Simulation summary

rev-vdW-DF2 run on adsorbed N2 on CoSi(100) (mixed Co/Si termination, SiCl precoverage 9.4 nm⁻²), lateral cell area: 1.17 nm² finished: N-N bond length within the adsorbate = 1.10 Å